{"formula": "Pb₄LuSb₃O₁₃", "sg": "R3m, rhombohedral", "xc": "r2SCAN shifted to the HSE06 gap", "ordinary-ray index of refraction at a wavelength of 589 nm": 2.26, "refractive index nc at 589 nm": 2.28}
{"formula": "MgIn₂SnBr₆", "sg": "R3, rhombohedral", "xc": "r2SCAN+rVV10 shifted to the HSE06 gap", "ordinary-ray index of refraction at a wavelength of 589 nm": 2.35, "refractive index nc at 589 nm": 2.28}